Simulation summary

## the reaction Al(CH3CH(CH2)CH3)2F* → Al(CH3CH(CH2)CH3)2* + F* on Al-terminated Al3Ti(110)
harmonic transition-state theory on r²SCAN+rVV10//rev-vdW-DF2 results
remark: the same calculation in rev-vdW-DF2 missed its lab check on barriers; only an estimate, as no saddle converged
log10 of the forward rate constant in s⁻¹ (200 °C): 6.8
log10 of the forward rate constant in s⁻¹ (300 °C): 7.9
log10 of the forward rate constant in s⁻¹ (400 °C): 8.7
log10 of the backward rate constant in s⁻¹ (300 °C, per site at unit coverages): 11.1
log10 of the reaction probability per collision from the gas (300 °C): 0.0

## m-hafnium oxide, boron in an interstitial position (Bᵢ), spin-polarized, total moment 1 μB at charge state +2 and 0 μB at charge state +1, not the lowest-energy structure but a metastable one at charge state +1
HSE results
remark: one charge is never the lowest (negative U); the host also self-traps holes; such barriers missed their lab check, and real ones can be far lower
classical capture barrier from the configuration-coordinate curves (hole capture at charge +1): 0.83 eV
Marcus capture barrier (hole capture at charge +1): 0.79 eV

## a-Al₂O₃ slab with 7.2 surface OH per nm², reaction O-H* + HfI4 → O-HfI3* + HI, 1.11 nm² supercell
ωB97M-V//r²SCAN+rVV10 results
remark: r2SCAN+rVV10 missed its lab check on barriers; a higher saddle may lie on the way; a lower path may exist; includes a surface proton's move; one patch of a glass that a learned potential made; other bonds change too; the slab has a lower form
activation barrier (from the adsorbed state): 1.15 eV

## clean Ru(0001), reaction [C5H6O2]H* + Hf(NEtMe)4 → [C5H6O2]Hf(NEtMe)3* + HNEtMe (Hf(NEtMe)4 = tetrakis(ethylmethylamido)hafnium) at a full inhibitor layer of acetylacetone (enol) (bound by Hacac → C5H7O2* + ½ H2; 2.5 per nm²), less one molecule per cell,, surface cell area 1.57 nm², p = 10 Pa
transition-state theory on optB88-vdW//r²SCAN+rVV10 results
remark: not checked against measurements; with estimated vibrations
log10 of the net rate per site in s⁻¹, ignoring competing reactions (150 °C): 4.1
log10 of the net rate per site in s⁻¹, ignoring competing reactions (250 °C): 4.0
log10 of the net rate per site in s⁻¹, ignoring competing reactions (350 °C): 3.6

## HfRh₃B (Pm3̄m), r2SCAN lattice parameters and atomic positions
r²SCAN results
remark: its Fermi surface is small, so slight doping could change this greatly; it has a gap, or nearly one, in some functional, so may be no metal
mean Fermi velocity: 3.48 ×10⁵ m/s

## P21/c HfO₂ with 3.12% of the cations replaced by Ca, charge-balanced by O vacancies at 1.56% site concentration, coherent with the (001) plane of the polar phase at -3% biaxial strain, in its own most stable orientation, one SQS supercell (Hf₃₁CaO₆₃)
r²SCAN+rVV10 results
mean Bader charge of Ca: 1.56 e
mean Bader charge of Hf: 2.71 e
mean Bader charge of O: -1.36 e

## aqueous-phase scission of the silicon–nitrogen bond in Si(NH₂)₃-NHSi(CH₃)₃ (a molecular model for SiCN) by H₃PO₄, 3 extra explicit H2O, [etchant] = 1 M, associative alternative to the lowest pathway found
ωB97M-V/C-PCM//B3LYP-D4 results
remark: this method missed its lab check; ωB97M-V's Si-N barriers are far below those from measured etch rates
Gibbs energy barrier at 25 °C (largest rise from the reactants or any minimum reached first): 47.4 kJ/mol

## dissociative ionization of gaseous HC₃N by electron impact to give C₂H + CN⁺ + 2 e⁻, parent molecule: cyanoacetylene
CCSD(T)//ωB97X-D3(BJ) results
thermochemical threshold energy at 0 K: 20.48 eV

## CH3CH(CH3)NH2 adsorbed on Rh(111)
detailed balance with unit sticking on r²SCAN+rVV10//rev-vdW-DF2 results
remark: the same calculation in rev-vdW-DF2 missed its lab check on binding energies; the slab's lower magnetic state isn't used
log10 of the desorption rate constant in s⁻¹ (200 °C): 0.4
log10 of the desorption rate constant in s⁻¹ (300 °C): 3.2
log10 of the desorption rate constant in s⁻¹ (400 °C): 5.2

## free-standing 2H-MoTe₂ monolayer with one Mo atom replaced by vanadium and one H atom adsorbed beside it
HSE results
remark: the same atoms are lower as another defect; a hybrid suits the metal reservoir poorly; a lower bound, as the guest's own compounds aren't counted; not checked against measurements
formation energy when neutral (Mo-rich, with V from bcc V and H from H2 gas): 0.60 eV
formation energy when neutral (Te-rich, with V from bcc V and H from H2 gas): -0.40 eV

## the reaction Hf(N(CH3)2)* → Hf(CH3NCH2)* + H* on Hf/N-terminated HfN(100)
rev-vdW-DF2 results
remark: the program warned about an electronic state; the barrier may be too low, as DFT didn't follow the whole path
C-H distance in the transition state (breaking bond): 1.49 Å
magnitude of the transition state's imaginary frequency (rigid slab): 1131 cm-1
net Bader charge on the adsorbate in the transition state: -0.17 e
zero-point correction to the forward barrier: -0.15 eV

## an N vacancy near the interface of Si3N4 on Si(001), 2.4 Å into the amorphous Si3N4 from interface 1, at a site bonded to 3 Si
HSE results
remark: one site in one model; includes a wider rearrangement of the stack; not converged with the cell's size; this method missed its lab check
transition level above valence band of Si (+1/-1): 0.91 eV
transition level below conduction band of Si (+1/-1): 0.21 eV
transition level above valence band of amorphous Si3N4 (+1/-1): 2.37 eV
transition level below conduction band of amorphous Si3N4 (+1/-1): 2.08 eV

## Si(001)-2×1 with adsorbed H on all spectator sites, band of the Ge-Cl stretch of Cl bonded to Ge (one mode per cell) at the reacting site before the step Cl* + H* → HCl(g) (with one atom from each of two neighbouring top atoms that aren't dimerised (GeH-Cl and GeH-H); each site atom also has an outer H), cell area 2.4 nm²
GGA-PBEsol results
remark: not checked against measurements; rough, from few k-points
infrared intensity (per cell, summed over both in-plane directions): 12 km/mol

## the reactant complex of the gas-phase ligand exchange MoOCl3 + SiH(CH3)3 → MoH(O)Cl2 + SiCl(CH3)3, doublet
ωB97M-V//ωB97X-D3(BJ) results
remark: not checked against measurements
enthalpy at 298 K relative to the separated reactants: -52.9 kJ/mol

## oxygen vacancy (V_O) close to the interface between amorphous Al₂O₃ and amorphous InGa₃Zn₂O₈, depth in a-InGa₃Zn₂O₈ = 2.6 Å, relative to interface 1
HISS results
remark: one site in one model; the glass itself may hold the carrier; includes a wider rearrangement of the stack; a lower structure may be missing; the same calculation in HSE06 missed its lab check
transition level above valence band of amorphous InGa3Zn2O8 (+2/0): 3.20 eV

## amorphous In-Ga-Zn oxide (In:Ga:Zn = 3:1:1), O atom (bonded to 4 In; 3.77 Å from the defect) at interstitial H (charge +1; as a hydroxyl; nearest metals Ga at 2.5 Å, Zn at 2.6 Å, In at 2.7 Å, In at 2.9 Å and In at 3.1 Å)
r²SCAN results
remark: such values missed their lab check; a learned potential made the glass
quadrupole coupling C_Q of ¹⁷O: -2.28 MHz
field-gradient asymmetry η: 0.49

## one Ag atom on free-standing graphene with a six-atom hole (one ring) whose 6 rim atoms are replaced by N, where it lands, in a periodic sheet of 66 atoms
r²SCAN+rVV10 results
work function (on the atom's side): 3.99 eV

## cyclo[C(CH₃)CH₂CH₂CH₂CH₂]* + * → cyclo[C(CH₃)CH₂CH₂CH₂CH]* + H* over Ir(111)
r²SCAN+rVV10//rev-vdW-DF2 results
remark: the same calculation in rev-vdW-DF2 missed its lab check
activation barrier from the adsorbed reactant: 0.32 eV

## Σ41 (443)[1-10] symmetric tilt grain boundary in bcc W
RPBE results
remark: the same calculation in r2SCAN missed its lab check
grain boundary energy: 2.464 J/m²

## bare Cu(111), C atom (in C5H5; bonded to H and 2 C) of reacted MgCp2 (split into C5H5Mg (on Cu) and C5H5 (on Cu)), coverage 1.14 per nm²
PBEsol ΔSCF on r²SCAN+rVV10 geometries results
remark: its lab check passed, but had no case like this; other products may be lower
core-level C 1s binding energy (from the Fermi level, calibrated to one measured line): 284.28 eV

## amorphous Si₃N₄ network, one Ne atom, lowest-energy interstitial site of one cell, centre 2.59 Å from the nearest pristine host atom, shortest contact with the host Ne···N 2.63 Å
PBE0-D3(BJ) on r²SCAN+rVV10 geometries results
remark: not checked against measurements; a learned potential made the glass
solution energy (from the free gas, negative if bound): 0.27 eV

## reaction 10 TaN(s) + N2H4(g) → 2 Ta5N6(s) + 2 H2(g)
optB88-vdW//rev-vdW-DF2 results
remark: not checked against measurements
electronic reaction energy: -2.19 eV
reaction free energy with each gas at 1 bar (200 °C): -3.28 eV
reaction free energy with each gas at 1 bar (300 °C): -3.40 eV
reaction free energy with each gas at 1 bar (400 °C): -3.52 eV

## SiF₃-OB(OH)₂ + H₃PO₄ reaction in water (Si–O cleavage, borosilicate glass cluster model), 3 additional explicit water molecules, 1 M etchant, associative mechanism
LC-ωPBE-D3(BJ)/SMD//B3LYP-D4 results
remark: this method missed its lab check; the change with temperature is unreliable; rough, as its top isn't a saddle
log10 of the Eyring rate per bond in s⁻¹ (80 °C, 1 mol/L of etchant): 6.5
log10 of the Eyring rate per bond in s⁻¹ (160 °C, 1 mol/L of etchant): 5.7

## the coincidence interface of tetragonal MoSi2(110) with Ti-terminated TiN(111), matched at 4:9 surface cells, rotated by 0.1°, TiN strained by 0.9% and 0.6%
r²SCAN results
remark: this method missed its lab check; an idealized interface
work of adhesion: 4.33 J/m²